isolated slab with 8 metal-atom layers built from bulk P21/c HfO2 in the (110) orientation, 1 O replaced by 2 Cl apiece on each surface per 38 Å² cell
functional: r2SCAN+rVV10
remark: the same calculation in HSE06 missed its lab check; the k-mesh can miss a band edge
average bulk-referenced IP of the two surfaces: 8.86 eV